{"formula": "Sc₅Ni₉Si₇", "sg": "P6̄, #174", "xc": "DFT (r2SCAN)", "CIE 1976 lightness": 77, "CIELAB red-green coordinate a*": 1, "yellowness (b*)": 3, "C*": 4}
{"formula": "Y₂Mg₃Ni₂", "sg": "C2/m, #12", "xc": "DFT (r2SCAN)", "CIE 1976 lightness": 79, "CIELAB red-green coordinate a*": 4, "yellowness (b*)": -2, "C*": 5}
{"formula": "BaMgBiSb", "sg": "I4/mmm, #139", "xc": "r2SCAN+rVV10", "CIE 1976 lightness": 60, "CIELAB red-green coordinate a*": 0.00, "yellowness (b*)": -15, "C*": 15}
{"formula": "NiAl", "sg": "C2/m", "xc": "DFT (r2SCAN)", "CIE 1976 lightness": 70, "CIELAB red-green coordinate a*": 1, "yellowness (b*)": -2, "C*": 2}